Relaxed structures from a DFT study of NF3 adsorbed on θ-TaN(0001), with a full layer of NH in the places of the next N

They can include metastable forms and reference structures, such as a clean host or a free molecule. Learned potentials proposed many of the starting structures, and made any amorphous part.

A slab (F3H12N49Ta48), relaxed in r2SCAN+rVV10 with the first 36 atoms held:
112
Lattice="10.1499 0 0 -5.0749 8.79 0 0 0 28" pbc="T T F"
Ta 0 0 5
Ta 5.075 0 5
Ta 2.537 1.465 5
Ta 7.612 1.465 5
Ta 0 2.93 5
Ta 5.075 2.93 5
Ta -2.537 4.395 5
Ta 2.537 4.395 5
Ta 0 5.86 5
Ta 5.075 5.86 5
Ta -2.537 7.325 5
Ta 2.537 7.325 5
N 3.383 0 6.44
N 8.458 0 6.44
N 0.846 1.465 6.44
N 5.921 1.465 6.44
N -1.692 2.93 6.44
N 3.383 2.93 6.44
N 0.846 4.395 6.44
N 5.921 4.395 6.44
N -1.692 5.86 6.44
N 3.383 5.86 6.44
N -4.229 7.325 6.44
N 0.846 7.325 6.44
Ta 0 0 7.88
Ta 5.075 0 7.88
Ta 2.537 1.465 7.88
Ta 7.612 1.465 7.88
Ta 0 2.93 7.88
Ta 5.075 2.93 7.88
Ta -2.537 4.395 7.88
Ta 2.537 4.395 7.88
Ta 0 5.86 7.88
Ta 5.075 5.86 7.88
Ta -2.537 7.325 7.88
Ta 2.537 7.325 7.88
N 3.383 -0.001 9.313
N 8.458 -0.001 9.313
N 0.845 1.464 9.313
N 5.92 1.464 9.313
N -1.692 2.929 9.313
N 3.383 2.93 9.313
N 0.845 4.395 9.313
N 5.92 4.394 9.313
N -1.692 5.86 9.313
N 3.383 5.859 9.313
N -4.229 7.324 9.313
N 0.846 7.324 9.313
Ta 2.536 1.464 10.77
Ta 7.612 1.463 10.77
Ta -0.001 2.929 10.77
Ta 5.074 2.928 10.77
Ta 2.536 4.394 10.77
Ta 7.611 4.393 10.77
Ta -0.001 5.859 10.77
Ta 5.074 5.858 10.77
Ta -2.538 7.324 10.77
Ta 2.537 7.323 10.77
Ta -0.001 8.788 10.77
Ta 5.074 8.788 10.77
N 3.382 -0.001 12.175
N 0.845 1.464 12.175
N 5.92 1.464 12.175
N 3.382 2.929 12.175
N 8.458 2.928 12.175
N 0.845 4.395 12.175
N 5.92 4.394 12.175
N -1.692 5.859 12.175
N 3.383 5.859 12.175
N -4.229 7.324 12.176
N 0.846 7.324 12.175
N 3.383 8.789 12.175
Ta 2.535 1.464 13.636
Ta 7.611 1.462 13.638
Ta -0.001 2.928 13.638
Ta 5.073 2.928 13.638
Ta 2.535 4.394 13.638
Ta 7.61 4.391 13.635
Ta -0.002 5.859 13.639
Ta 5.074 5.858 13.638
Ta -2.538 7.323 13.639
Ta 2.538 7.323 13.637
Ta -0.001 8.788 13.638
Ta 5.075 8.788 13.638
N 3.383 0.003 14.87
N 8.459 0.001 14.872
N 0.847 1.466 14.871
N 5.921 1.466 14.872
N -1.692 2.931 14.871
N 3.383 2.931 14.871
N 0.845 4.396 14.873
N 5.922 4.395 14.871
N -1.693 5.858 14.87
N 3.384 5.861 14.871
N -4.228 7.325 14.873
N 0.849 7.326 14.87
H 3.38 0.028 15.88
H 8.463 0.006 15.883
H 0.85 1.472 15.883
H 5.924 1.471 15.884
H -1.689 2.938 15.883
H 3.386 2.938 15.883
H 0.846 4.405 15.884
H 5.927 4.401 15.883
H -1.71 5.831 15.88
H 3.387 5.867 15.883
H -4.221 7.332 15.885
H 0.866 7.338 15.881
F -2.117 7.259 17.944
F -0.299 6.123 17.998
N -0.746 7.432 17.994
F -0.559 7.795 19.314

A slab (F3H12N49Ta48), relaxed in r2SCAN+rVV10 with the first 36 atoms held:
112
Lattice="10.1499 0 0 -5.0749 8.79 0 0 0 28" pbc="T T F"
Ta 0 0 5
Ta 5.075 0 5
Ta 2.537 1.465 5
Ta 7.612 1.465 5
Ta 0 2.93 5
Ta 5.075 2.93 5
Ta -2.537 4.395 5
Ta 2.537 4.395 5
Ta 0 5.86 5
Ta 5.075 5.86 5
Ta -2.537 7.325 5
Ta 2.537 7.325 5
N 3.383 0 6.44
N 8.458 0 6.44
N 0.846 1.465 6.44
N 5.921 1.465 6.44
N -1.692 2.93 6.44
N 3.383 2.93 6.44
N 0.846 4.395 6.44
N 5.921 4.395 6.44
N -1.692 5.86 6.44
N 3.383 5.86 6.44
N -4.229 7.325 6.44
N 0.846 7.325 6.44
Ta 0 0 7.88
Ta 5.075 0 7.88
Ta 2.537 1.465 7.88
Ta 7.612 1.465 7.88
Ta 0 2.93 7.88
Ta 5.075 2.93 7.88
Ta -2.537 4.395 7.88
Ta 2.537 4.395 7.88
Ta 0 5.86 7.88
Ta 5.075 5.86 7.88
Ta -2.537 7.325 7.88
Ta 2.537 7.325 7.88
N 3.383 -0.001 9.313
N 8.458 -0.001 9.313
N 0.845 1.464 9.313
N 5.92 1.464 9.313
N -1.692 2.929 9.313
N 3.383 2.93 9.313
N 0.845 4.395 9.313
N 5.92 4.395 9.313
N -1.692 5.86 9.313
N 3.383 5.86 9.313
N -4.229 7.324 9.313
N 0.846 7.324 9.313
Ta 2.536 1.464 10.769
Ta 7.611 1.463 10.77
Ta -0.001 2.929 10.77
Ta 5.074 2.929 10.77
Ta 2.537 4.394 10.77
Ta 7.611 4.394 10.77
Ta -0.001 5.859 10.77
Ta 5.074 5.859 10.77
Ta -2.538 7.324 10.771
Ta 2.537 7.324 10.77
Ta -0.001 8.788 10.77
Ta 5.074 8.789 10.77
N 3.382 -0.001 12.175
N 8.458 -0.001 12.175
N 0.845 1.465 12.175
N 5.92 1.464 12.175
N 3.383 2.93 12.174
N 8.457 2.929 12.175
N 0.845 4.395 12.175
N 5.92 4.394 12.175
N -1.692 5.859 12.176
N 3.383 5.859 12.175
N -4.229 7.324 12.176
N 0.846 7.324 12.175
Ta 2.535 1.464 13.634
Ta 7.611 1.463 13.638
Ta -0.002 2.929 13.638
Ta 5.073 2.928 13.638
Ta 2.536 4.394 13.638
Ta 7.61 4.392 13.636
Ta -0.001 5.859 13.638
Ta 5.075 5.858 13.638
Ta -2.537 7.323 13.641
Ta 2.538 7.323 13.637
Ta -0.001 8.787 13.638
Ta 5.074 8.788 13.638
N 3.384 0.006 14.868
N 8.459 0.001 14.872
N 0.847 1.467 14.871
N 5.92 1.466 14.873
N -1.692 2.931 14.872
N 3.383 2.931 14.871
N 0.846 4.396 14.872
N 5.921 4.395 14.871
N -1.692 5.858 14.871
N 3.384 5.861 14.872
N -4.229 7.326 14.873
N 0.848 7.326 14.871
H 8.462 0.006 15.884
H 3.379 0.052 15.877
H 0.852 1.473 15.883
H 5.923 1.47 15.885
H -1.689 2.935 15.883
H 3.385 2.936 15.883
H 0.85 4.399 15.884
H 5.924 4.399 15.883
H -1.682 5.837 15.881
H 3.388 5.867 15.883
H -4.227 7.33 15.884
H 0.863 7.336 15.882
F -2.542 7.715 17.97
F -0.436 8.119 17.987
N -1.327 7.064 18.07
F -1.28 6.766 19.419

A slab (F3H12N49Ta48), relaxed in r2SCAN+rVV10 with the first 36 atoms held:
112
Lattice="10.1499 0 0 -5.0749 8.79 0 0 0 28" pbc="T T F"
Ta 0 0 5
Ta 5.075 0 5
Ta 2.537 1.465 5
Ta 7.612 1.465 5
Ta 0 2.93 5
Ta 5.075 2.93 5
Ta -2.537 4.395 5
Ta 2.537 4.395 5
Ta 0 5.86 5
Ta 5.075 5.86 5
Ta -2.537 7.325 5
Ta 2.537 7.325 5
N 3.383 0 6.44
N 8.458 0 6.44
N 0.846 1.465 6.44
N 5.921 1.465 6.44
N -1.692 2.93 6.44
N 3.383 2.93 6.44
N 0.846 4.395 6.44
N 5.921 4.395 6.44
N -1.692 5.86 6.44
N 3.383 5.86 6.44
N -4.229 7.325 6.44
N 0.846 7.325 6.44
Ta 0 0 7.88
Ta 5.075 0 7.88
Ta 2.537 1.465 7.88
Ta 7.612 1.465 7.88
Ta 0 2.93 7.88
Ta 5.075 2.93 7.88
Ta -2.537 4.395 7.88
Ta 2.537 4.395 7.88
Ta 0 5.86 7.88
Ta 5.075 5.86 7.88
Ta -2.537 7.325 7.88
Ta 2.537 7.325 7.88
N 3.383 -0.001 9.313
N 8.458 -0.001 9.313
N 0.845 1.465 9.313
N 5.92 1.464 9.313
N -1.692 2.93 9.313
N 3.383 2.929 9.313
N 0.845 4.394 9.313
N 5.921 4.395 9.313
N -1.692 5.859 9.313
N 3.383 5.86 9.313
N -4.229 7.325 9.313
N 0.846 7.324 9.313
Ta 2.537 1.464 10.77
Ta 7.612 1.464 10.77
Ta -0.001 2.929 10.77
Ta 5.074 2.928 10.77
Ta 2.537 4.394 10.77
Ta 7.612 4.394 10.771
Ta -0.001 5.858 10.77
Ta 5.074 5.859 10.77
Ta -2.538 7.323 10.77
Ta 2.537 7.324 10.77
Ta -0.001 8.788 10.77
Ta 5.074 8.789 10.77
N 8.457 -0.001 12.175
N 0.845 1.465 12.175
N 5.92 1.463 12.175
N 3.382 2.929 12.175
N 8.457 2.93 12.176
N 0.846 4.394 12.175
N 5.92 4.394 12.176
N -1.692 5.859 12.176
N 3.383 5.859 12.175
N -4.23 7.325 12.175
N 0.846 7.324 12.175
N -1.692 8.789 12.175
Ta 10.148 -0.001 13.637
Ta 2.536 1.463 13.638
Ta 7.611 1.463 13.638
Ta -0.002 2.929 13.638
Ta 5.074 2.926 13.635
Ta 2.538 4.393 13.638
Ta 7.611 4.394 13.642
Ta 0 5.858 13.636
Ta 5.075 5.859 13.638
Ta -2.539 7.323 13.638
Ta 2.537 7.323 13.638
Ta -0.001 8.787 13.638
N 3.384 0.001 14.872
N 8.459 0.001 14.872
N 0.846 1.466 14.872
N 5.921 1.466 14.871
N -1.69 2.929 14.873
N 3.384 2.931 14.871
N 0.847 4.396 14.871
N 5.917 4.394 14.87
N -1.688 5.863 14.87
N 3.384 5.86 14.872
N -4.23 7.328 14.871
N 0.847 7.326 14.871
H 3.388 0.01 15.884
H 8.463 0.006 15.884
H 0.849 1.471 15.883
H 5.923 1.473 15.883
H -1.685 2.928 15.884
H 3.388 2.937 15.883
H 0.853 4.402 15.883
H 5.887 4.382 15.88
H -1.656 5.884 15.88
H 3.387 5.866 15.884
H -4.23 7.337 15.882
H 0.852 7.331 15.883
F 7.327 3.938 17.964
F 6.296 5.818 17.951
N -2.582 5.294 18.089
F -2.376 5.417 19.45

A slab (F3H12N49Ta48), relaxed in r2SCAN+rVV10 with the first 36 atoms held:
112
Lattice="10.1499 0 0 -5.0749 8.79 0 0 0 28" pbc="T T F"
Ta 0 0 5
Ta 5.075 0 5
Ta 2.537 1.465 5
Ta 7.612 1.465 5
Ta 0 2.93 5
Ta 5.075 2.93 5
Ta -2.537 4.395 5
Ta 2.537 4.395 5
Ta 0 5.86 5
Ta 5.075 5.86 5
Ta -2.537 7.325 5
Ta 2.537 7.325 5
N 3.383 0 6.44
N 8.458 0 6.44
N 0.846 1.465 6.44
N 5.921 1.465 6.44
N -1.692 2.93 6.44
N 3.383 2.93 6.44
N 0.846 4.395 6.44
N 5.921 4.395 6.44
N -1.692 5.86 6.44
N 3.383 5.86 6.44
N -4.229 7.325 6.44
N 0.846 7.325 6.44
Ta 0 0 7.88
Ta 5.075 0 7.88
Ta 2.537 1.465 7.88
Ta 7.612 1.465 7.88
Ta 0 2.93 7.88
Ta 5.075 2.93 7.88
Ta -2.537 4.395 7.88
Ta 2.537 4.395 7.88
Ta 0 5.86 7.88
Ta 5.075 5.86 7.88
Ta -2.537 7.325 7.88
Ta 2.537 7.325 7.88
N 3.378 0 9.305
N 8.469 -0.001 9.327
N 0.84 1.455 9.327
N 5.919 1.461 9.308
N -1.689 2.925 9.305
N 3.381 2.933 9.308
N 0.849 4.395 9.308
N 5.924 4.394 9.307
N -1.694 5.856 9.307
N 3.385 5.864 9.305
N -4.235 7.334 9.327
N 0.843 7.328 9.307
Ta 5.061 0 10.76
Ta 2.535 1.475 10.761
Ta 7.605 1.456 10.762
Ta 0.011 2.932 10.761
Ta 5.075 2.929 10.758
Ta -2.531 4.382 10.759
Ta 2.544 4.406 10.76
Ta -0.001 5.86 10.757
Ta 5.086 5.856 10.762
Ta -2.54 7.314 10.761
Ta 2.529 7.333 10.762
Ta 0 -0.001 10.891
N 0.897 1.55 12.138
N 5.97 7.236 12.138
N 3.284 8.788 12.14
N 3.357 0.003 12.177
N 5.919 1.458 12.165
N -1.677 2.906 12.179
N 3.38 2.937 12.163
N 0.854 4.395 12.162
N 5.927 4.393 12.163
N -1.695 5.853 12.162
N 3.395 5.883 12.178
N 0.84 7.33 12.163
Ta 5.043 -0.001 13.616
Ta 7.596 1.412 13.627
Ta 2.504 1.508 13.626
Ta 0.056 2.922 13.623
Ta 5.077 2.926 13.603
Ta 2.551 4.42 13.616
Ta 7.628 4.365 13.61
Ta -0.003 5.857 13.602
Ta 5.125 5.872 13.628
Ta -2.575 7.284 13.624
Ta 2.519 7.372 13.625
N 3.291 0.003 14.808
N 5.906 1.467 14.832
N -1.645 2.858 14.81
N 3.394 2.946 14.831
N 0.853 4.411 14.832
N 5.93 4.378 14.828
N -1.682 5.845 14.827
N 3.427 5.937 14.814
N 0.825 7.324 14.83
N 0.875 1.524 14.968
N 5.972 7.235 14.955
N 3.299 8.784 14.971
H 5.964 1.514 15.842
H 1.155 2.055 15.798
H 8.538 2.787 15.821
H 3.404 2.884 15.842
H 0.796 4.389 15.844
H 5.865 4.421 15.838
H -1.68 5.933 15.836
H 3.506 6.07 15.819
H -3.864 6.756 15.8
H 0.883 7.276 15.841
H -1.937 8.756 15.813
H 2.674 8.762 15.78
Ta -0.004 0.049 16.283
F 4.192 7.331 17.124
F -3.319 8.435 17.059
F 8.75 1.379 17.208
N 0.099 1.217 17.784

A slab (F3H12N49Ta48), relaxed in rev-vdW-DF2 with the first 36 atoms held:
112
Lattice="10.1844 0 0 -5.0922 8.8199 0 0 0 28.0952" pbc="T T F"
Ta 0 0 5.017
Ta 5.092 0 5.017
Ta 2.546 1.47 5.017
Ta 7.638 1.47 5.017
Ta 0 2.94 5.017
Ta 5.092 2.94 5.017
Ta -2.546 4.41 5.017
Ta 2.546 4.41 5.017
Ta 0 5.88 5.017
Ta 5.092 5.88 5.017
Ta -2.546 7.35 5.017
Ta 2.546 7.35 5.017
N 3.394 0 6.462
N 8.487 0 6.462
N 0.849 1.47 6.462
N 5.941 1.47 6.462
N -1.698 2.94 6.462
N 3.395 2.94 6.462
N 0.849 4.41 6.462
N 5.941 4.41 6.462
N -1.698 5.88 6.462
N 3.394 5.88 6.462
N -4.243 7.35 6.462
N 0.849 7.35 6.462
Ta 0 0 7.907
Ta 5.092 0 7.907
Ta 2.546 1.47 7.907
Ta 7.638 1.47 7.907
Ta 0 2.94 7.907
Ta 5.092 2.94 7.907
Ta -2.546 4.41 7.907
Ta 2.546 4.41 7.907
Ta 0 5.88 7.907
Ta 5.092 5.88 7.907
Ta -2.546 7.35 7.907
Ta 2.546 7.35 7.907
N 3.395 0 9.345
N 8.487 0 9.345
N 0.848 1.47 9.345
N 5.941 1.47 9.345
N -1.698 2.94 9.345
N 3.395 2.94 9.345
N 0.848 4.41 9.345
N 5.941 4.41 9.345
N -1.697 5.88 9.345
N 3.395 5.88 9.344
N -4.244 7.35 9.345
N 0.848 7.35 9.345
Ta 2.545 1.469 10.806
Ta 7.638 1.469 10.806
Ta -0.001 2.939 10.806
Ta 5.092 2.939 10.806
Ta 2.545 4.409 10.806
Ta 7.638 4.409 10.806
Ta -0.001 5.879 10.806
Ta 5.092 5.879 10.806
Ta -2.547 7.349 10.806
Ta 2.546 7.349 10.806
Ta -0.001 8.819 10.806
Ta 5.092 8.819 10.806
N 3.394 0 12.215
N 8.487 0 12.215
N 0.848 1.47 12.215
N 5.941 1.47 12.215
N -1.698 2.94 12.215
N 3.395 2.94 12.215
N 0.848 4.41 12.216
N 5.941 4.41 12.215
N -1.698 5.88 12.216
N 3.395 5.88 12.215
N -4.244 7.35 12.215
N 0.849 7.35 12.216
Ta 2.545 1.47 13.682
Ta 7.637 1.468 13.682
Ta -0.001 2.939 13.681
Ta 5.091 2.939 13.682
Ta 2.546 4.409 13.681
Ta 7.638 4.408 13.681
Ta -0.001 5.879 13.683
Ta 5.092 5.879 13.682
Ta -2.547 7.349 13.681
Ta 2.546 7.348 13.681
Ta -0.001 8.819 13.681
Ta 5.092 8.819 13.682
N 3.395 0.001 14.922
N 8.488 0.001 14.922
N 0.849 1.471 14.922
N 5.941 1.471 14.922
N -1.697 2.941 14.922
N 3.395 2.941 14.922
N 0.85 4.41 14.92
N 5.941 4.411 14.922
N -1.699 5.881 14.92
N 3.396 5.881 14.922
N -4.243 7.351 14.922
N 0.85 7.352 14.92
H 3.397 0.009 15.944
H 8.49 0.006 15.944
H 0.852 1.476 15.944
H 5.944 1.476 15.944
H -1.695 2.944 15.944
H 3.398 2.946 15.944
H 0.857 4.407 15.941
H 5.944 4.416 15.944
H -1.704 5.885 15.94
H 3.401 5.886 15.944
H -4.24 7.355 15.944
H 0.858 7.365 15.94
F -0.619 4.816 18.181
F 1.263 5.903 18.189
F -0.619 6.989 18.169
N 0.004 5.906 18.804

A slab (F3H12N49Ta48), relaxed in vdW-DF2 with the first 36 atoms held:
112
Lattice="10.427 0 0 -5.2135 9.03 0 0 0 28.7644" pbc="T T F"
Ta 0 0 5.137
Ta 5.214 0 5.137
Ta 2.606 1.505 5.137
Ta 7.82 1.505 5.137
Ta 0 3.01 5.137
Ta 5.214 3.01 5.137
Ta -2.606 4.515 5.137
Ta 2.606 4.515 5.137
Ta 0 6.02 5.137
Ta 5.213 6.02 5.137
Ta -2.606 7.525 5.137
Ta 2.606 7.525 5.137
N 3.475 0 6.616
N 8.689 0 6.616
N 0.869 1.505 6.616
N 6.083 1.505 6.616
N -1.738 3.01 6.616
N 3.475 3.01 6.616
N 0.869 4.515 6.616
N 6.083 4.515 6.616
N -1.738 6.02 6.616
N 3.475 6.02 6.616
N -4.345 7.525 6.616
N 0.869 7.525 6.616
Ta 0 0 8.095
Ta 5.214 0 8.095
Ta 2.606 1.505 8.095
Ta 7.82 1.505 8.095
Ta 0 3.01 8.095
Ta 5.214 3.01 8.095
Ta -2.606 4.515 8.095
Ta 2.606 4.515 8.095
Ta 0 6.02 8.095
Ta 5.213 6.02 8.095
Ta -2.606 7.525 8.095
Ta 2.606 7.525 8.095
N 3.476 0 9.564
N 8.689 -0.001 9.567
N 0.867 1.504 9.567
N 6.083 1.506 9.567
N 3.476 3.01 9.567
N 8.689 3.008 9.566
N 0.869 4.514 9.566
N 6.081 4.514 9.566
N -1.738 6.019 9.565
N 3.475 6.019 9.567
N 0.871 7.524 9.566
N 6.08 7.525 9.567
Ta 0.001 -0.001 11.068
Ta 2.605 1.504 11.06
Ta 7.819 1.504 11.067
Ta -0.001 3.01 11.065
Ta 5.212 3.008 11.066
Ta -2.608 4.515 11.062
Ta 2.606 4.514 11.066
Ta -0.001 6.021 11.062
Ta 5.214 6.02 11.067
Ta -2.607 7.524 11.058
Ta 2.607 7.525 11.067
Ta 0 9.028 11.059
N 8.693 0 12.513
N 0.871 1.505 12.507
N 6.077 1.5 12.51
N 3.474 3.005 12.507
N 8.686 3.01 12.504
N 0.865 4.518 12.508
N 6.081 4.512 12.51
N -1.738 6.024 12.492
N 3.477 6.018 12.511
N -4.339 7.526 12.51
N 0.865 7.526 12.502
N -1.738 9.024 12.458
Ta 0.009 0 14.016
Ta 2.608 1.486 14.037
Ta 7.821 1.502 14.016
Ta -0.016 3.023 14.011
Ta 5.204 3.001 14.012
Ta 2.605 4.522 14.015
Ta 7.817 4.512 14.008
Ta -0.014 6.032 14.006
Ta 5.212 6.016 14.016
Ta -2.585 7.546 14.039
Ta 2.625 7.523 14.015
Ta -0.021 9.015 14.036
N 3.477 0.026 15.169
N 8.688 3.001 15.246
N 0.874 4.508 15.247
N -1.744 5.993 15.221
N 0.901 7.511 15.248
N 8.691 0 15.263
N 0.845 1.526 15.254
N 6.097 1.518 15.255
N 3.475 3.033 15.251
N 6.079 4.508 15.255
N 3.476 6.017 15.261
N 6.064 7.517 15.256
H 8.688 0.01 16.28
H 6.056 1.502 16.273
H 0.879 1.556 16.271
H 3.477 2.981 16.269
H -1.743 3.055 16.263
H 0.84 4.547 16.264
H 6.115 4.488 16.272
H -1.736 5.987 16.279
H 3.469 6.006 16.278
H -4.324 7.51 16.274
H 0.874 7.498 16.266
H 3.722 0.543 16.785
F 3.912 0.97 17.637
F -0.037 5.715 17.988
N -1.509 5.764 18.025
F -1.857 4.332 18.067

A slab (F3H12N49Ta48), relaxed in rev-vdW-DF2 with the first 36 atoms held:
112
Lattice="10.1844 0 0 -5.0922 8.8199 0 0 0 28.0952" pbc="T T F"
Ta 0 0 5.017
Ta 5.092 0 5.017
Ta 2.546 1.47 5.017
Ta 7.638 1.47 5.017
Ta 0 2.94 5.017
Ta 5.092 2.94 5.017
Ta -2.546 4.41 5.017
Ta 2.546 4.41 5.017
Ta 0 5.88 5.017
Ta 5.092 5.88 5.017
Ta -2.546 7.35 5.017
Ta 2.546 7.35 5.017
N 3.394 0 6.462
N 8.487 0 6.462
N 0.849 1.47 6.462
N 5.941 1.47 6.462
N -1.698 2.94 6.462
N 3.395 2.94 6.462
N 0.849 4.41 6.462
N 5.941 4.41 6.462
N -1.698 5.88 6.462
N 3.394 5.88 6.462
N -4.243 7.35 6.462
N 0.849 7.35 6.462
Ta 0 0 7.907
Ta 5.092 0 7.907
Ta 2.546 1.47 7.907
Ta 7.638 1.47 7.907
Ta 0 2.94 7.907
Ta 5.092 2.94 7.907
Ta -2.546 4.41 7.907
Ta 2.546 4.41 7.907
Ta 0 5.88 7.907
Ta 5.092 5.88 7.907
Ta -2.546 7.35 7.907
Ta 2.546 7.35 7.907
N 3.391 0 9.337
N 5.939 1.466 9.339
N -1.695 2.935 9.337
N 3.393 2.943 9.34
N 0.852 4.409 9.34
N 5.944 4.409 9.339
N -1.7 5.876 9.339
N 3.397 5.884 9.337
N 0.846 7.353 9.339
N 8.499 -0.001 9.359
N 0.843 1.459 9.359
N -4.25 7.36 9.36
Ta 5.079 0 10.796
Ta 2.544 1.481 10.797
Ta 7.63 1.461 10.798
Ta 0.011 2.942 10.797
Ta 5.093 2.939 10.794
Ta -2.54 4.397 10.795
Ta 2.552 4.421 10.796
Ta -0.001 5.879 10.793
Ta 5.103 5.876 10.798
Ta -2.548 7.339 10.797
Ta 2.537 7.357 10.798
Ta -5.092 8.819 10.928
N 3.371 0.003 12.218
N 5.941 1.464 12.205
N 0.899 1.554 12.177
N -1.684 2.919 12.22
N 3.391 2.945 12.204
N 0.855 4.408 12.204
N 5.946 4.41 12.204
N -1.701 5.875 12.202
N 3.405 5.901 12.219
N 5.99 7.262 12.178
N 0.845 7.354 12.204
N 3.296 8.818 12.18
Ta 5.093 2.937 13.647
Ta -0.003 5.877 13.646
Ta 5.064 -0.001 13.659
Ta 7.628 1.419 13.67
Ta 2.511 1.505 13.669
Ta 0.051 2.926 13.667
Ta 2.558 4.433 13.659
Ta 7.652 4.383 13.653
Ta 5.138 5.896 13.672
Ta -2.585 7.315 13.667
Ta 2.534 7.396 13.669
N 3.315 0.002 14.861
N 5.929 1.473 14.882
N -1.658 2.878 14.863
N 3.404 2.95 14.88
N 0.852 4.422 14.882
N 5.946 4.394 14.878
N -1.688 5.868 14.877
N 3.433 5.946 14.867
N 0.833 7.346 14.88
N 0.88 1.529 15.02
N -4.189 7.255 15.009
N 3.308 8.814 15.025
H 2.676 8.794 15.84
H 5.98 1.518 15.902
H 1.163 2.065 15.857
H 8.552 2.811 15.884
H 3.412 2.89 15.901
H 0.796 4.402 15.903
H 5.886 4.432 15.898
H -1.688 5.947 15.896
H 3.509 6.077 15.882
H -3.872 6.771 15.86
H 0.886 7.299 15.9
H -1.928 8.785 15.877
Ta -0.009 0.048 16.34
F -3.33 8.467 17.129
F 4.195 7.354 17.192
F 8.766 1.403 17.284
N 0.095 1.237 17.84

A slab (F3H12N49Ta48), relaxed in vdW-DF2 with the first 36 atoms held:
112
Lattice="10.427 0 0 -5.2135 9.03 0 0 0 28.7644" pbc="T T F"
Ta 0 0 5.137
Ta 5.214 0 5.137
Ta 2.606 1.505 5.137
Ta 7.82 1.505 5.137
Ta 0 3.01 5.137
Ta 5.214 3.01 5.137
Ta -2.606 4.515 5.137
Ta 2.606 4.515 5.137
Ta 0 6.02 5.137
Ta 5.213 6.02 5.137
Ta -2.606 7.525 5.137
Ta 2.606 7.525 5.137
N 3.475 0 6.616
N 8.689 0 6.616
N 0.869 1.505 6.616
N 6.083 1.505 6.616
N -1.738 3.01 6.616
N 3.475 3.01 6.616
N 0.869 4.515 6.616
N 6.083 4.515 6.616
N -1.738 6.02 6.616
N 3.475 6.02 6.616
N -4.345 7.525 6.616
N 0.869 7.525 6.616
Ta 0 0 8.095
Ta 5.214 0 8.095
Ta 2.606 1.505 8.095
Ta 7.82 1.505 8.095
Ta 0 3.01 8.095
Ta 5.214 3.01 8.095
Ta -2.606 4.515 8.095
Ta 2.606 4.515 8.095
Ta 0 6.02 8.095
Ta 5.213 6.02 8.095
Ta -2.606 7.525 8.095
Ta 2.606 7.525 8.095
N 3.47 0 9.558
N 0.864 1.496 9.581
N 6.08 1.501 9.56
N -1.735 3.004 9.558
N 3.473 3.013 9.561
N 0.872 4.514 9.561
N 6.086 4.514 9.56
N -1.74 6.016 9.559
N 3.477 6.024 9.558
N -4.35 7.532 9.581
N 0.866 7.528 9.56
N 3.484 9.029 9.581
Ta 5.197 0 11.053
Ta 2.602 1.517 11.057
Ta 7.811 1.494 11.056
Ta 0.013 3.011 11.056
Ta 5.213 3.009 11.051
Ta -2.599 4.5 11.051
Ta 2.614 4.528 11.054
Ta -0.001 6.019 11.051
Ta 5.226 6.017 11.056
Ta -2.611 7.512 11.055
Ta 2.597 7.535 11.057
Ta -5.213 9.029 11.197
N 3.444 0.004 12.51
N 6.077 1.498 12.494
N 0.92 1.593 12.471
N -1.721 2.983 12.511
N 3.472 3.019 12.494
N 0.876 4.516 12.494
N 6.09 4.511 12.492
N -1.741 6.011 12.491
N 3.489 6.048 12.512
N 6.134 7.432 12.466
N 0.861 7.53 12.493
N 3.371 9.028 12.469
Ta 5.178 0.001 13.982
Ta 7.799 1.448 13.996
Ta 2.569 1.552 14.001
Ta 0.06 3.003 13.997
Ta 5.214 3.007 13.973
Ta 2.62 4.543 13.985
Ta 7.837 4.483 13.976
Ta -0.003 6.019 13.972
Ta 5.268 6.033 13.999
Ta -2.648 7.481 13.996
Ta 2.587 7.578 13.999
N 3.376 0.002 15.192
N 6.063 1.508 15.217
N -1.689 2.932 15.191
N 3.487 3.029 15.218
N 0.876 4.535 15.219
N 6.092 4.495 15.212
N -1.727 6.003 15.212
N 3.523 6.103 15.198
N 0.845 7.524 15.216
N 6.137 7.426 15.345
N 0.903 1.577 15.39
N 3.384 9.028 15.374
H 6.116 1.545 16.232
H 1.207 2.127 16.2
H 8.756 2.867 16.207
H 3.498 2.977 16.234
H 0.825 4.517 16.235
H 6.044 4.531 16.228
H -1.733 6.07 16.227
H 3.59 6.212 16.209
H -3.994 6.956 16.204
H 0.894 7.487 16.231
H -1.957 9.003 16.204
H 2.76 9.017 16.187
Ta -0.017 0.072 16.739
F -3.431 8.68 17.515
F 8.942 1.426 17.642
F 4.321 7.541 17.581
N 0.1 1.259 18.271
